Computed values

According to PET-MAD-S 1.6 (machine-learned potential), rhombohedral GaInN2 (R-3m) ((0001) in-plane biaxial strain of -2.4%) has a total energy per atom referenced to zero strain of 20.87 meV atom⁻¹ and a ⟨σ∥⟩ (tension positive) of -13.21 GPa.
According to DFT (LDA), EuBi3 (P4/mmm) (remark: doubtful) has a density of states within about 0.4 eV of the Fermi energy of 0.562 states/eV per atom.